TiCuNi$_4$ (No. 160) | SevenNet-l3i5 (machine-learned potential) | isotropic shear modulus μ (Hill approximation) 75.37 GPa | E$_{VRH}$ 202.9 GPa | largest normal-mode wavenumber at the simulation cell's Brillouin-zone center 426.0 cm⁻¹ | formation energy referenced to the F$\bar{4}$3m phases of TiCu$_5$ and TiNi$_5$ 12.93 meV/atom | Hill-averaged Poisson ratio 0.346 | isotropic aggregate V$_P$ 6.335 km/s
InGaPAs (No. 17) | r²SCAN | isotropic shear modulus μ (Hill approximation) 39.93 GPa | E$_{VRH}$ 100.7 GPa | Hill-averaged Poisson ratio 0.261 | empirically estimated Vickers hardness 6.029 GPa | isotropic aggregate V$_P$ 4.976 km/s | transverse sound velocity v$_t$ of the polycrystalline aggregate 2.829 km/s